An O atom (neighbours Ga at 1.82 Å (which has 4 O), In at 2.19 Å (5 O), In at 2.22 Å (5 O)) in amorphous InGaZnO4 with a low mass density of 4.75 g cm⁻³ (melt-quench model no. 4, without defects) was studied in HSE06 ΔSCF on r2SCAN geometries (remark: not checked against measurements; a learned potential made the glass), where its O 1s XPS binding energy shift vs. the mean over O atoms in the defect-free film equals -0.58 eV.

An O atom (in C8H11O2Si; bonded to C and Si) of the adsorbed product of the step O-H* + SiPh(OMe)3 → O-SiPh(OMe)2* + MeOH on amorphous SiO2 with 4.1 OH per nm² (coverage 0.69 per nm²) was studied in r2SCAN ΔSCF on r2SCAN+rVV10 geometries (remark: not checked against measurements; one small patch, and a learned potential made the glass; the surface is metastable, as it has a lower form; the product may have lower forms), where its core-level O 1s binding-energy shift (relative to O bonded to C and Si in gaseous SiPh(OMe)3) equals 0.33 eV, its initial-state part of the O 1s shift (relative to O bonded to C and Si in gaseous SiPh(OMe)3) equals 0.87 eV and its final-state (screening) part of the O 1s shift (relative to O bonded to C and Si in gaseous SiPh(OMe)3) equals -0.54 eV.